DFT results

- wurtzite GaN, Ir interstitial defect, charge +2, spin 1/2, about Cs symmetry, nucleus: Ga with 4 N at 1.92 to 1.96 Å, 5.45 Å from the atom with the most spin: HSE06 hybrid DFT (remark: this charge is never the stable one; the isotropic part lacks core polarization) principal value of A(⁶⁹Ga) closest to zero 2.29 MHz, ⁶⁹Ga principal hyperfine coupling constant (second largest in magnitude) 2.46 MHz, ⁶⁹Ga principal hyperfine coupling constant (largest in magnitude) 8.18 MHz